First-principles data

When ZrCl4 adsorbed on a full inhibitor layer of aniline (bound by aniline + OH* → C6H6N* + H2O; 4.2 per nm²) on amorphous HfO2 with 6.7 OH per nm² (1.19 nm² cell) is calculated with transition-state theory on optB88-vdW//r2SCAN+rVV10 (remark: not checked against measurements; one patch of a glass that a learned potential made; with estimated vibrations), the Arrhenius E$_a$ for molecular desorption at 250 °C is 0.70 eV, the log10 k$_{des}$ (k$_{des}$ in s⁻¹) for desorption of the intact molecule at 150 °C is 10.5 and the log10 k$_{des}$ (k$_{des}$ in s⁻¹) for desorption of the intact molecule at 250 °C is 12.1.

When MoF6 adsorbed on a full inhibitor layer of aniline (bound by aniline → C6H6N* + ½ H2; 2.7 per nm²) on bare (110) face of tungsten (simulation cell cross-section 1.48 nm²) is calculated with transition-state theory on optB88-vdW//r2SCAN+rVV10 (remark: not checked against measurements; with estimated vibrations), the Arrhenius E$_a$ for molecular desorption at 400 °C is 2.03 eV, the log10 k$_{des}$ (k$_{des}$ in s⁻¹) for desorption of the intact molecule at 250 °C is -3.0, the log10 k$_{des}$ (k$_{des}$ in s⁻¹) for desorption of the intact molecule at 400 °C is 1.4 and the log10 k$_{des}$ (k$_{des}$ in s⁻¹) for desorption of the intact molecule at 550 °C is 4.1.

When bis(1-dimethylamino-2-propoxo)copper adsorbed on methylated amorphous SiO2 (a model of SiOCH), with 2.8 Si-CH3 and 1.4 OH per nm² (1.45 nm² cell) is calculated with transition-state theory on HSE06-D3(BJ)//r2SCAN+rVV10 (remark: not checked against measurements; one patch of a glass that a learned potential made; the slab may have a lower form), the Arrhenius E$_a$ for molecular desorption at 250 °C is 1.45 eV, the log10 k$_{des}$ (k$_{des}$ in s⁻¹) for desorption of the intact molecule at 150 °C is 1.9, the log10 k$_{des}$ (k$_{des}$ in s⁻¹) for desorption of the intact molecule at 250 °C is 5.2, the log10 k$_{des}$ (k$_{des}$ in s⁻¹) for desorption of the intact molecule at 350 °C is 7.4 and the log10 k$_{des}$ (k$_{des}$ in s⁻¹) for desorption of the intact molecule at 450 °C is 9.0.

We ran transition-state theory on r2SCAN+rVV10 on HfCl4 adsorbed on a full inhibitor layer of 1,2-ethanedithiol (bound by ethanedithiol → C2H5S2* + ½ H2; 3.2 per nm²), less one molecule per cell, on bare (0001) face of ruthenium (simulation cell cross-section 1.57 nm²) (remark: not checked against measurements; with estimated vibrations) and found that its Arrhenius E$_a$ for molecular desorption at 250 °C is 2.83 eV, its log10 of the prefactor of molecular desorption in s⁻¹ at 250 °C is 17.6, its log10 k$_{des}$ (k$_{des}$ in s⁻¹) for desorption of the intact molecule at 150 °C is -16.2, its log10 k$_{des}$ (k$_{des}$ in s⁻¹) for desorption of the intact molecule at 250 °C is -9.7 and its log10 k$_{des}$ (k$_{des}$ in s⁻¹) for desorption of the intact molecule at 350 °C is -5.3.

When MoCl5 adsorbed on a full inhibitor layer of imidazole (bound by imidazole → C3H3N2* + ½ H2; 3.9 per nm²), less one molecule per cell, on clean (100) surface of TiN (simulation cell cross-section 1.78 nm²) is calculated with transition-state theory on rev-vdW-DF2//r2SCAN+rVV10 (remark: not checked against measurements; the inhibitors move aside, over an unknown barrier; with estimated vibrations), the Arrhenius E$_a$ for molecular desorption at 400 °C is 3.99 eV, the log10 k$_{des}$ (k$_{des}$ in s⁻¹) for desorption of the intact molecule at 250 °C is -19.2, the log10 k$_{des}$ (k$_{des}$ in s⁻¹) for desorption of the intact molecule at 400 °C is -10.6 and the log10 k$_{des}$ (k$_{des}$ in s⁻¹) for desorption of the intact molecule at 550 °C is -5.2.